DFT results

Ga₄NAs₃ (Pmm2, no. 25)
functional: r²SCAN
lattice parameter a: 3.810 Å
lattice parameter b: 7.683 Å
c: 5.304 Å
ρ: 5.536 g cm⁻³
mean distance to the closest neighbouring atom: 2.211 Å

Cd₃Al₃SbAs₂Se₃ (Cm, no. 8)
functional: PET-MAD-S 1.6 (machine-learned potential)
VRH shear modulus G: 25.47 GPa
isotropic Young's modulus in the Voigt–Reuss–Hill (VRH) scheme: 66.22 GPa
maximum zone-centre phonon frequency ω_max of the modelled cell: 338.1 1/cm
ΔE_mix vs. R3m CdAlAsSe and R3m CdAlSbSe: 1.499 meV atom⁻¹
polycrystalline Poisson's ratio ν (Hill average): 0.300
longitudinal sound speed in the polycrystalline material: 4.298 km s⁻¹

W₂V₄C₅Si (P3m1, no. 156)
functional: PET-OMat-S (machine-learned potential)
cell volume per atom: 10.4 Å^3/atom

ScNiMg (P-62m)
functional: optPBE-vdW
density of states within about 0.2 eV of the Fermi energy: 0.919 states/eV per atom

MgSiSb₂ (I4̄2d, no. 122)
functional: r²SCAN
B0: 49 GPa

SrPb₂O₂I₂ (C2/m, no. 12), (001) in-plane biaxial strain of +2%
functional: rVV10
remark: without LO-TO splitting
maximum zone-center phonon frequency (no LO-TO splitting): 382 1/cm

KNaTl₂Cl₄ (P2/m, no. 10)
functional: HSE
calculated band gap: 4.13 eV

Y₂HfP₃ (P3̄m1, no. 164)
functional: GGA-PBEsol
remark: without LO-TO splitting
maximum zone-center phonon frequency (no LO-TO splitting): 341 1/cm

WIr₂Cu (I4/mmm, no. 139)
functional: MACE-MPA-0 (machine-learned potential)
enthalpy of formation: -0.16 eV/atom

Li₃Nb₂VCo₃Al₃ (Imm2, no. 44)
functional: HSE
enthalpy of formation: -0.19 eV/atom

MgHg3ZnTe5 (R3m)
functional: r²SCAN
cell volume per atom: 33.7 Å^3/atom

Mg₃Zn₄S₅Se₂ (R3m, no. 160)
functional: HSE
cell volume per atom: 22.0 Å^3/atom